First-principles data

Formula & Method & Nearest-neighbour B_ads–Ru_surf distance [Å] & Nearest-neighbour H_ads–Ru_surf distance [Å] & Intra-adsorbate B–H bond length [Å] \\
\hline
BH/Ru(10-15) & rev-vdW-DF2 & 2.13 & 1.87 & 1.33 \\